{"formula": "a Ga vacancy with added 2 H near the interface of SiO2 on the polar faces of GaN", "case": "3.3 Å into the GaN from interface 1, the Ga face, (0001), of GaN against SiO2", "xc": "DFT-r2SCAN", "remark": "one site in one model; not checked against measurements", "binding energy (positive if bound) relative to 2 separate atoms of interstitial H 4.8 Å into the GaN (Fermi level at mid-gap of GaN) [eV]": 7.03, "binding energy (positive if bound) relative to 2 separate atoms of interstitial H 4.8 Å into the GaN (Fermi level at the CBM of GaN) [eV]": 6.96}